Relaxed structures from a DFT study of these cases:
- HfCl4 adsorbed on a full inhibitor layer of butyltrihydroxysilane (bound by Si(nBu)(OH)3 → SiC4H11O3* + ½ H2; 5.4 per nm²) on bare Cu(111)
- the reaction HfCl4 → HfCl3* + Cl* at a full inhibitor layer of butyltrihydroxysilane (bound by Si(nBu)(OH)3 → SiC4H11O3* + ½ H2; 5.4 per nm²) on bare Cu(111)
- HfCl4 adsorbed on a full inhibitor layer of butyltrihydroxysilane (bound by Si(nBu)(OH)3 → SiC4H11O3* + ½ H2; 5.4 per nm²), less one molecule per cell, on bare Cu(111)
- the reaction HfCl4 → HfCl3* + Cl* at a full inhibitor layer of butyltrihydroxysilane (bound by Si(nBu)(OH)3 → SiC4H11O3* + ½ H2; 5.4 per nm²), less one molecule per cell, on bare Cu(111)

They can include metastable forms and reference structures, such as a clean host or a free molecule. Learned potentials proposed many of the starting structures, and made any amorphous part.

A slab (C32Cl4Cu108H88HfO24Si8), relaxed in r2SCAN+rVV10 with the first 54 atoms held:
265
Lattice="13.0813 0 0 -6.5407 11.3288 0 0 0 32.5" pbc="T T F"
Cu 2.907 0 6
Cu 7.267 0 6
Cu 11.628 0 6
Cu 0.727 1.259 6
Cu 5.087 1.259 6
Cu 9.448 1.259 6
Cu -1.454 2.518 6
Cu 2.907 2.518 6
Cu 7.267 2.518 6
Cu 0.727 3.776 6
Cu 5.087 3.776 6
Cu 9.448 3.776 6
Cu -1.454 5.035 6
Cu 2.907 5.035 6
Cu 7.267 5.035 6
Cu -3.634 6.294 6
Cu 0.727 6.294 6
Cu 5.087 6.294 6
Cu -1.454 7.553 6
Cu 2.907 7.553 6
Cu 7.267 7.553 6
Cu -3.634 8.811 6
Cu 0.727 8.811 6
Cu 5.087 8.811 6
Cu -5.814 10.07 6
Cu -1.453 10.07 6
Cu 2.907 10.07 6
Cu 1.454 0 8.056
Cu 5.814 0 8.056
Cu 10.174 0 8.056
Cu -0.727 1.259 8.056
Cu 3.634 1.259 8.056
Cu 7.994 1.259 8.056
Cu 1.454 2.518 8.056
Cu 5.814 2.518 8.056
Cu 10.174 2.518 8.056
Cu -0.727 3.776 8.056
Cu 3.634 3.776 8.056
Cu 7.994 3.776 8.056
Cu -2.907 5.035 8.056
Cu 1.454 5.035 8.056
Cu 5.814 5.035 8.056
Cu -0.727 6.294 8.056
Cu 3.634 6.294 8.056
Cu 7.994 6.294 8.056
Cu -2.907 7.553 8.056
Cu 1.454 7.553 8.056
Cu 5.814 7.553 8.056
Cu -5.087 8.811 8.056
Cu -0.727 8.811 8.056
Cu 3.634 8.811 8.056
Cu -2.907 10.07 8.056
Cu 1.454 10.07 8.056
Cu 5.814 10.07 8.056
Cu 4.338 0.003 10.081
Cu 13.051 0.006 10.116
Cu 6.547 1.249 10.105
Cu 10.897 1.229 10.102
Cu -0.024 2.481 10.122
Cu 4.356 2.537 10.13
Cu 8.699 2.503 10.067
Cu 10.91 3.741 10.077
Cu 2.199 3.762 10.12
Cu 0.011 5.012 10.056
Cu 4.352 5.015 10.127
Cu 8.725 5.039 10.118
Cu -2.185 6.27 10.093
Cu 2.164 6.271 10.137
Cu 6.559 6.28 10.121
Cu -0.021 7.512 10.12
Cu 4.351 7.537 10.068
Cu 8.715 7.533 10.091
Cu -2.174 8.803 10.096
Cu 2.159 8.783 10.118
Cu 6.509 8.788 10.09
Cu -0.002 10.045 10.097
Cu 4.334 10.049 10.141
Cu -4.369 10.076 10.073
Cu 2.149 11.288 10.117
Cu 2.17 1.261 10.165
Cu 6.548 3.771 10.167
Cu 9.423 1.212 12.041
Cu 5.072 1.29 12.05
Cu 0.745 3.702 12.044
Cu 9.462 3.741 12.039
Cu -1.426 4.936 12.039
Cu 7.24 10.074 12.029
Cu 5.125 6.279 12.058
Cu 2.927 7.512 12.102
Cu -1.509 7.571 12.136
Cu 7.283 7.6 12.132
Cu 0.695 8.702 12.129
Cu -3.657 8.835 12.05
Cu 5.079 8.785 12.145
Cu -1.483 10.092 12.079
Cu 0.703 1.231 12.217
Cu 2.935 2.511 12.227
Cu 7.312 2.48 12.179
Cu 11.59 2.458 12.177
Cu 5.143 3.806 12.232
Cu 2.911 5.037 12.188
Cu 7.345 5.065 12.206
Cu 0.698 6.207 12.175
Cu -3.581 6.283 12.166
Cu 2.812 10.049 12.176
Cu -3.65 11.303 12.166
Cu 0.685 11.301 12.171
Cu 5.048 11.263 12.195
O -0.454 5.346 13.773
O 4.323 8.035 13.831
O -0.535 10.881 13.797
O -2.522 7.028 13.869
O 7.635 8.047 14.017
O 7.627 2.427 14.102
O 11.115 2.462 14.065
O 2.787 5.274 14.115
O 0.098 8.337 14.125
O 7.97 5.379 14.225
O 2.433 9.854 14.23
O -3.657 11.084 14.208
O 0.714 1.25 14.324
O 3.091 2.595 14.32
O 5.462 4.023 14.316
O 4.904 11.133 14.273
H 8.872 5.016 14.506
H 0.745 2.202 14.646
H 10.632 3.74 14.631
H 5.552 4.964 14.633
H 0.894 7.906 14.591
H -2.417 8.395 14.649
H -3.058 10.342 14.561
H 5.736 10.731 14.641
H 2.514 10.778 14.631
H 5.597 0.844 14.708
H 8.623 1.527 14.746
H 3.943 2.198 14.653
H 0.372 4.313 14.674
Si -1.687 5.892 14.71
H 5.256 7.066 14.689
H 7.373 9.317 14.748
H 2.427 6.536 14.777
Si 3.297 8.626 14.941
Si -0.563 9.66 14.87
Si 10.896 1.194 15.026
O 10.317 4.657 14.958
Si 7.464 6.771 14.987
Si 6.431 2.895 15.067
Si 2.573 3.993 15.062
O -2.161 9.264 15.101
Si 1.6 0.142 15.163
O 9.284 0.871 15.176
O 5.353 1.644 15.25
O 0.949 3.675 15.19
O 5.854 6.456 15.213
O 2.181 7.439 15.215
O 7.146 10.177 15.262
H -0.01 6.685 16.313
C -1.082 6.466 16.383
H 5.091 9.346 16.45
H 0.897 10.867 16.425
H -3.971 7.755 16.467
C 0.238 9.996 16.512
H 8.073 3.754 16.632
C 8.36 6.965 16.6
H -1.567 7.422 16.61
C 4.013 9.192 16.56
H 3.205 1.016 16.74
C 11.676 1.364 16.709
H -0.68 2.184 16.659
C 7.002 3.529 16.722
C 3.356 4.178 16.74
H 4.096 4.985 16.667
H 0.903 9.14 16.694
H 3.59 10.188 16.749
C 2.14 0.763 16.823
H 8.926 6.045 16.784
H 12.26 0.454 16.897
H 3.928 3.266 16.95
H 6.507 4.491 16.903
H 1.623 1.713 17.006
H -0.723 4.606 17.44
H -2.371 5.177 17.56
C -1.329 5.513 17.557
H 4.296 7.372 17.7
H 6.994 8.238 17.701
H -1.466 9.379 17.71
C -0.685 10.149 17.726
H -1.207 11.113 17.68
H 7.339 1.685 17.806
H 10.242 2.564 17.806
H 1.929 5.429 17.781
C 7.509 7.278 17.832
H 2.677 8.027 17.819
C 3.736 8.311 17.783
H 9.927 0.844 17.889
C 10.734 1.587 17.896
C 6.771 2.616 17.929
H 1.599 3.719 17.93
C 2.414 4.454 17.914
H 6.72 6.525 17.949
H -4.019 10.257 17.911
H 5.717 2.318 17.983
C -4.614 11.172 18.029
H -5.66 10.847 18.082
C -1.02 6.173 18.897
H 0.041 6.451 18.928
H -1.581 7.114 18.958
H -3.965 8.105 18.991
H 0.625 9.08 19.041
H 5.165 9.309 19.039
C 0.088 10.037 19.036
C 8.358 7.319 19.095
C 4.106 9.027 19.077
H 3.546 9.969 19.125
H 0.859 10.817 19.067
C 11.479 1.506 19.225
H -0.814 2.268 19.237
C 7.169 3.281 19.243
H 8.234 3.545 19.203
H 8.911 6.375 19.181
C 2.307 0.54 19.332
H 11.995 0.539 19.275
H 3.366 0.82 19.285
H 3.669 3.459 19.341
H 6.624 4.228 19.343
C 3.138 4.416 19.256
H 3.911 5.194 19.271
H 1.749 1.482 19.399
H -0.82 4.351 20.055
H -2.438 5.046 20.077
C -1.373 5.292 20.084
H 7.376 1.426 20.345
H 4.402 7.271 20.317
C 3.829 8.201 20.324
H 6.941 8.454 20.294
H -1.547 9.325 20.262
C -0.804 10.128 20.264
H -1.345 11.077 20.289
C 10.575 1.664 20.438
H 10.058 2.626 20.426
H 1.435 3.799 20.437
C 2.195 4.585 20.437
H 1.674 5.545 20.394
C 7.544 7.546 20.357
H 2.77 7.935 20.387
H 9.812 0.881 20.457
C 6.89 2.399 20.45
H 6.857 6.71 20.523
H -3.963 10.077 20.526
H 5.817 2.224 20.564
C -4.5 11.027 20.571
H -5.566 10.802 20.668
H -1.151 5.779 21.037
H 8.194 7.65 21.227
H 4.091 8.747 21.233
H -0.23 10.049 21.189
H 11.138 1.602 21.372
H 7.254 2.85 21.375
H 2.721 4.535 21.39
H 2.354 0.213 21.482
Cl 5.275 5.155 22.428
Cl 9.052 5.095 22.656
Hf 7.11 5.894 23.614
Cl 7.092 8.191 23.838
Cl 6.97 4.992 25.724

A slab (C32Cl4Cu108H88HfO24Si8), relaxed in r2SCAN+rVV10 with the first 54 atoms held:
265
Lattice="13.0813 0 0 -6.5407 11.3288 0 0 0 32.5" pbc="T T F"
Cu 2.907 0 6
Cu 7.267 0 6
Cu 11.628 0 6
Cu 0.727 1.259 6
Cu 5.087 1.259 6
Cu 9.448 1.259 6
Cu -1.454 2.518 6
Cu 2.907 2.518 6
Cu 7.267 2.518 6
Cu 0.727 3.776 6
Cu 5.087 3.776 6
Cu 9.448 3.776 6
Cu -1.454 5.035 6
Cu 2.907 5.035 6
Cu 7.267 5.035 6
Cu -3.634 6.294 6
Cu 0.727 6.294 6
Cu 5.087 6.294 6
Cu -1.454 7.553 6
Cu 2.907 7.553 6
Cu 7.267 7.553 6
Cu -3.634 8.811 6
Cu 0.727 8.811 6
Cu 5.087 8.811 6
Cu -5.814 10.07 6
Cu -1.453 10.07 6
Cu 2.907 10.07 6
Cu 1.454 0 8.056
Cu 5.814 0 8.056
Cu 10.174 0 8.056
Cu -0.727 1.259 8.056
Cu 3.634 1.259 8.056
Cu 7.994 1.259 8.056
Cu 1.454 2.518 8.056
Cu 5.814 2.518 8.056
Cu 10.174 2.518 8.056
Cu -0.727 3.776 8.056
Cu 3.634 3.776 8.056
Cu 7.994 3.776 8.056
Cu -2.907 5.035 8.056
Cu 1.454 5.035 8.056
Cu 5.814 5.035 8.056
Cu -0.727 6.294 8.056
Cu 3.634 6.294 8.056
Cu 7.994 6.294 8.056
Cu -2.907 7.553 8.056
Cu 1.454 7.553 8.056
Cu 5.814 7.553 8.056
Cu -5.087 8.811 8.056
Cu -0.727 8.811 8.056
Cu 3.634 8.811 8.056
Cu -2.907 10.07 8.056
Cu 1.454 10.07 8.056
Cu 5.814 10.07 8.056
Cu 4.336 0 10.08
Cu 13.048 0.001 10.114
Cu 6.546 1.247 10.104
Cu 10.895 1.226 10.102
Cu -0.026 2.477 10.12
Cu 4.354 2.534 10.127
Cu 8.697 2.501 10.069
Cu 10.909 3.739 10.076
Cu 2.198 3.759 10.118
Cu 0.01 5.01 10.056
Cu 4.349 5.011 10.125
Cu 8.723 5.037 10.118
Cu -2.187 6.266 10.093
Cu 2.163 6.269 10.14
Cu 6.559 6.277 10.119
Cu -0.023 7.509 10.119
Cu 4.349 7.533 10.069
Cu 8.712 7.53 10.092
Cu -2.175 8.799 10.095
Cu 2.159 8.779 10.119
Cu 6.507 8.783 10.091
Cu -0.003 10.043 10.097
Cu 4.332 10.045 10.139
Cu -4.372 10.073 10.071
Cu 2.147 11.285 10.116
Cu 2.167 1.258 10.161
Cu 6.546 3.768 10.168
Cu 9.42 1.209 12.04
Cu 5.069 1.285 12.048
Cu 0.743 3.697 12.042
Cu 9.459 3.738 12.042
Cu -1.429 4.931 12.041
Cu -3.659 8.832 12.048
Cu 7.237 10.068 12.029
Cu 5.126 6.271 12.054
Cu 2.928 7.509 12.108
Cu -1.51 7.567 12.138
Cu 7.283 7.596 12.139
Cu 0.693 8.698 12.128
Cu 5.078 8.779 12.147
Cu -1.486 10.088 12.077
Cu 0.698 1.225 12.213
Cu 2.93 2.505 12.224
Cu 7.309 2.476 12.181
Cu 11.588 2.454 12.177
Cu 5.139 3.8 12.232
Cu 2.909 5.031 12.189
Cu 7.343 5.06 12.212
Cu 0.695 6.202 12.175
Cu -3.583 6.281 12.168
Cu 2.809 10.047 12.175
Cu -3.653 11.298 12.163
Cu 0.681 11.297 12.171
Cu 5.044 11.256 12.193
O -0.466 5.338 13.777
O 4.305 8.028 13.828
O -0.543 10.872 13.799
O -2.535 7.019 13.868
O 7.614 8.037 14.029
O 7.617 2.417 14.104
O 11.095 2.453 14.06
O 2.779 5.265 14.113
O 0.086 8.327 14.124
O 7.954 5.373 14.237
O 2.419 9.847 14.231
O -3.668 11.075 14.202
O 0.704 1.244 14.316
O 3.083 2.587 14.314
O 5.453 4.013 14.313
O 4.893 11.125 14.271
H 8.855 5.009 14.515
H 0.735 2.195 14.64
H 10.617 3.73 14.628
H 5.538 4.953 14.635
H 0.88 7.894 14.591
H -2.43 8.386 14.647
H -3.069 10.333 14.556
H 5.724 10.723 14.642
H 2.499 10.771 14.635
H 5.587 0.833 14.704
H 8.609 1.52 14.748
H 3.932 2.187 14.65
H 0.361 4.308 14.67
Si -1.701 5.882 14.713
H 5.237 7.053 14.693
H 7.36 9.305 14.749
H 2.416 6.528 14.778
Si 3.282 8.619 14.943
Si -0.575 9.65 14.871
Si 10.882 1.185 15.024
O 10.304 4.647 14.96
Si 7.443 6.762 15.002
Si 6.419 2.884 15.068
Si 2.563 3.984 15.059
O -2.174 9.257 15.097
Si 1.589 0.135 15.157
O 9.271 0.862 15.176
O 5.341 1.633 15.246
O 0.938 3.666 15.184
O 5.832 6.444 15.22
O 2.168 7.43 15.216
O 7.135 10.171 15.259
H -0.033 6.699 16.314
C -1.102 6.466 16.384
H 0.882 10.856 16.431
H -3.993 7.746 16.481
H 5.081 9.328 16.455
C 0.224 9.984 16.515
H 8.055 3.746 16.639
C 8.337 6.958 16.618
H -1.599 7.416 16.608
C 4 9.182 16.563
H 3.199 1.011 16.728
C 11.663 1.36 16.705
H -0.691 2.179 16.653
C 6.985 3.518 16.725
C 3.346 4.166 16.737
H 4.09 4.968 16.664
H 0.888 9.128 16.698
C 2.134 0.764 16.812
H 8.902 6.037 16.803
H 3.586 10.182 16.752
H 12.245 0.45 16.9
H 3.914 3.251 16.95
H 6.487 4.478 16.907
H 1.621 1.717 16.989
H -0.716 4.617 17.455
H -2.372 5.168 17.573
C -1.334 5.517 17.565
H 4.263 7.356 17.697
H 6.976 8.237 17.719
H -1.477 9.359 17.712
C -0.704 10.136 17.725
H -1.234 11.095 17.672
H 7.332 1.678 17.812
H 10.217 2.562 17.785
H 1.917 5.421 17.77
H 2.652 8.03 17.819
C 3.714 8.302 17.784
H 9.924 0.84 17.898
C 10.722 1.593 17.891
C 6.753 2.602 17.929
H 1.594 3.71 17.936
C 2.405 4.449 17.911
C 7.489 7.276 17.851
H -4.029 10.268 17.919
H 5.701 2.293 17.973
H 6.699 6.525 17.972
C -4.624 11.184 18.025
H -5.67 10.859 18.078
C -1.031 6.197 18.896
H 0.025 6.492 18.919
H -1.605 7.13 18.947
H -3.983 8.104 19.008
H 0.617 9.09 19.048
H 5.153 9.281 19.043
C 0.068 10.04 19.037
C 8.339 7.319 19.116
C 4.091 9.006 19.082
H 3.538 9.952 19.139
H 0.829 10.829 19.065
C 11.472 1.544 19.218
H -0.831 2.317 19.211
C 7.129 3.271 19.247
H 8.189 3.553 19.215
C 3.134 4.43 19.25
H 3.906 5.21 19.249
H 8.89 6.375 19.203
C 2.292 0.567 19.32
H 12 0.585 19.285
H 3.35 0.852 19.272
H 3.668 3.477 19.347
H 6.567 4.21 19.342
H 1.729 1.507 19.376
H -0.792 4.4 20.087
H -2.425 5.059 20.092
C -1.366 5.328 20.097
H 4.365 7.233 20.301
C 3.81 8.173 20.323
H 6.937 8.471 20.314
H -1.555 9.309 20.268
C -0.827 10.125 20.264
H -1.384 11.065 20.281
H 7.371 1.425 20.357
C 10.57 1.717 20.431
H 10.033 2.667 20.394
C 2.196 4.617 20.432
H 1.652 5.561 20.358
C 7.526 7.554 20.378
H 2.747 7.926 20.394
H 9.825 0.918 20.476
C 6.857 2.385 20.453
H 1.455 3.813 20.466
H 6.827 6.727 20.541
H -3.971 10.119 20.533
H 5.787 2.18 20.552
C -4.512 11.067 20.568
H -5.577 10.837 20.663
H -1.157 5.837 21.041
H 4.092 8.701 21.237
H -0.252 10.064 21.19
H 8.175 7.644 21.252
H 11.139 1.694 21.363
H 7.195 2.847 21.381
H 2.73 4.614 21.383
H 2.337 0.265 21.473
Cl 5.273 5.138 22.464
Cl 9.049 4.972 22.615
Hf 7.143 5.708 23.681
Cl 7.21 7.976 24.077
Cl 7.014 4.636 25.709

A slab (C32Cu108H88O24Si8), relaxed in r2SCAN+rVV10 with the first 54 atoms held:
260
Lattice="13.0813 0 0 -6.5407 11.3288 0 0 0 30" pbc="T T F"
Cu 2.907 0 6
Cu 7.267 0 6
Cu 11.628 0 6
Cu 0.727 1.259 6
Cu 5.087 1.259 6
Cu 9.448 1.259 6
Cu -1.454 2.518 6
Cu 2.907 2.518 6
Cu 7.267 2.518 6
Cu 0.727 3.776 6
Cu 5.087 3.776 6
Cu 9.448 3.776 6
Cu -1.454 5.035 6
Cu 2.907 5.035 6
Cu 7.267 5.035 6
Cu -3.634 6.294 6
Cu 0.727 6.294 6
Cu 5.087 6.294 6
Cu -1.454 7.553 6
Cu 2.907 7.553 6
Cu 7.267 7.553 6
Cu -3.634 8.811 6
Cu 0.727 8.811 6
Cu 5.087 8.811 6
Cu -5.814 10.07 6
Cu -1.453 10.07 6
Cu 2.907 10.07 6
Cu 1.454 0 8.056
Cu 5.814 0 8.056
Cu 10.174 0 8.056
Cu -0.727 1.259 8.056
Cu 3.634 1.259 8.056
Cu 7.994 1.259 8.056
Cu 1.454 2.518 8.056
Cu 5.814 2.518 8.056
Cu 10.174 2.518 8.056
Cu -0.727 3.776 8.056
Cu 3.634 3.776 8.056
Cu 7.994 3.776 8.056
Cu -2.907 5.035 8.056
Cu 1.454 5.035 8.056
Cu 5.814 5.035 8.056
Cu -0.727 6.294 8.056
Cu 3.634 6.294 8.056
Cu 7.994 6.294 8.056
Cu -2.907 7.553 8.056
Cu 1.454 7.553 8.056
Cu 5.814 7.553 8.056
Cu -5.087 8.811 8.056
Cu -0.727 8.811 8.056
Cu 3.634 8.811 8.056
Cu -2.907 10.07 8.056
Cu 1.454 10.07 8.056
Cu 5.814 10.07 8.056
Cu 10.886 1.224 10.092
Cu 6.542 1.252 10.105
Cu -0.02 2.477 10.103
Cu 4.352 2.531 10.132
Cu 8.698 2.506 10.084
Cu 10.899 3.747 10.07
Cu 2.202 3.756 10.109
Cu 0.008 5.01 10.051
Cu 4.353 5.01 10.119
Cu 8.727 5.035 10.146
Cu -2.189 6.273 10.1
Cu 2.166 6.271 10.128
Cu 6.569 6.278 10.125
Cu -0.025 7.51 10.117
Cu 4.355 7.531 10.063
Cu 8.71 7.529 10.105
Cu -2.171 8.798 10.096
Cu 2.159 8.786 10.111
Cu 6.516 8.777 10.1
Cu 4.331 10.047 10.135
Cu -4.372 10.075 10.072
Cu -0.001 10.051 10.094
Cu -2.207 11.326 10.081
Cu 2.152 11.306 10.137
Cu 6.506 11.327 10.116
Cu 2.17 1.255 10.165
Cu 6.547 3.77 10.171
Cu 0.75 3.696 12.028
Cu -1.429 4.941 12.034
Cu 5.14 6.254 12.041
Cu -3.653 8.834 12.041
Cu 7.24 10.061 12.038
Cu 9.436 1.234 12.082
Cu 5.054 1.273 12.052
Cu 11.643 2.464 12.111
Cu 9.459 3.755 12.081
Cu 2.927 7.503 12.089
Cu 0.691 8.706 12.11
Cu 5.089 8.782 12.129
Cu -1.493 10.087 12.076
Cu 0.699 1.22 12.2
Cu 2.922 2.492 12.246
Cu 7.295 2.479 12.184
Cu 5.128 3.779 12.224
Cu 2.909 5.016 12.164
Cu 7.344 5.055 12.243
Cu 0.699 6.201 12.154
Cu -3.59 6.29 12.201
Cu -1.51 7.562 12.154
Cu 7.296 7.593 12.191
Cu 2.805 10.059 12.17
Cu -3.661 11.294 12.182
Cu 0.674 11.304 12.174
Cu 5.046 11.255 12.191
O 4.188 8.03 13.749
O 10.608 2.396 13.793
O -0.525 5.298 13.782
O -0.592 10.858 13.799
O -2.561 7.002 13.912
O 7.493 2.317 14.116
O 2.688 5.241 14.071
O 7.478 7.99 14.128
O 0.028 8.314 14.078
O 2.349 9.83 14.209
O -3.75 11.04 14.235
O 0.639 1.244 14.279
O 5.37 3.915 14.284
O 4.785 11.215 14.3
O 3.014 2.572 14.403
O 7.848 5.357 14.417
H 4.988 6.97 14.486
H 0.82 7.872 14.54
H 0.704 2.196 14.606
H 10.437 3.801 14.601
H 0.281 4.291 14.634
H 5.401 4.883 14.57
H -3.146 10.308 14.597
H 2.385 10.75 14.649
H 5.461 0.774 14.729
H 3.858 2.16 14.738
H 8.774 5.091 14.68
H 2.347 6.497 14.728
H -2.474 8.362 14.669
H 7.206 9.258 14.733
H 5.611 10.805 14.685
H 8.39 1.417 14.763
Si -1.713 5.878 14.753
Si 10.636 1.251 14.946
Si 3.199 8.599 14.91
Si -0.621 9.627 14.861
O 5.562 6.319 14.997
Si 1.469 0.104 15.136
Si 6.305 2.805 15.082
O 0.857 3.637 15.145
Si 2.476 3.992 15.066
O 10.284 4.661 15.08
Si 7.165 6.72 15.068
O -2.214 9.238 15.113
O 9.081 0.781 15.217
O 2.1 7.399 15.177
O 6.979 10.172 15.187
O 5.231 1.557 15.302
H 0.052 6.795 16.129
H 5.014 9.406 16.328
H -0.757 2.338 16.357
C -0.962 6.46 16.365
H 0.869 10.803 16.398
C 11.332 1.911 16.529
H 4.085 5.043 16.49
C 3.972 9.124 16.51
C 0.218 9.928 16.489
H 7.794 3.998 16.563
H 0.892 9.074 16.643
H 2.901 1.175 16.744
H 10.69 2.78 16.733
C 6.884 3.412 16.736
C 3.149 4.519 16.715
H -1.493 7.35 16.716
H -3.623 7.904 16.681
C 1.922 0.694 16.826
H 3.465 10.053 16.799
C 7.514 7.021 16.864
H 2.458 5.324 17.009
H 1.221 1.491 17.104
H 6.147 4.119 17.137
H 9.489 6.195 17.081
H 6.987 7.958 17.098
H -0.297 4.571 17.198
C -4.11 7.138 17.291
H 7.865 1.587 17.381
H 6.996 6.241 17.434
H 4.471 7.234 17.449
C -0.846 5.462 17.523
H 12.008 0.155 17.613
H 4.052 2.782 17.647
C 3.909 8.144 17.686
C -0.654 10.067 17.738
H -3.835 10.203 17.701
H -1.237 10.995 17.69
C 11.345 1.015 17.767
C 7.185 2.343 17.793
H -1.836 5.109 17.836
H -1.385 9.252 17.79
H 10.345 0.597 17.938
C 3.361 3.593 17.91
H 2.874 7.823 17.857
C -4.571 10.978 17.945
H -5.538 10.465 18.023
H 6.265 1.812 18.067
H 2.421 3.109 18.192
H 0.845 6.473 18.375
H 8.737 3.48 18.722
C -0.126 6.088 18.715
H -0.319 2.24 18.808
H 4.846 4.846 18.824
C -3.929 7.496 18.765
H 5.485 9.119 18.773
H -2.888 7.795 18.936
H 0.94 10.869 18.925
C 11.788 1.778 19.01
C 7.819 2.966 19.031
H -4.538 8.378 18.98
C 4.459 8.777 18.96
H 0.793 9.126 19.008
C 0.21 10.056 18.995
C 3.912 4.347 19.114
H -0.691 6.965 19.054
H 3.313 0.75 19.204
H 11.097 2.612 19.18
H 3.879 9.682 19.18
C 2.322 0.289 19.285
H 7.153 3.748 19.415
H 3.216 5.152 19.377
H 1.626 1.116 19.469
H 0.695 4.274 19.574
H 9.423 5.508 19.589
H 7.75 6.066 19.61
C 8.787 6.385 19.737
H 8.813 1.195 19.785
C 0.086 5.13 19.878
H 5.064 6.969 19.994
H 12.547 0.063 20.092
C 8.135 1.976 20.14
H 4.863 2.655 20.083
H -0.867 4.739 20.246
C 4.441 7.85 20.166
C 11.877 0.91 20.256
C 4.159 3.457 20.324
C -0.585 10.178 20.285
H -1.197 11.085 20.289
H 3.427 7.5 20.376
H -1.261 9.327 20.408
H -3.5 9.876 20.362
H 10.899 0.505 20.527
H 7.229 1.485 20.504
C -4.245 10.663 20.47
H -5.222 10.181 20.569
H 3.23 2.989 20.662
H 0.592 5.618 20.714
H 8.905 6.713 20.772
H 8.614 2.468 20.99
H -0.829 1.474 21.112
H 4.812 8.353 21.061
H 4.573 4.023 21.161
H 0.068 10.212 21.159
H -4.039 11.19 21.404
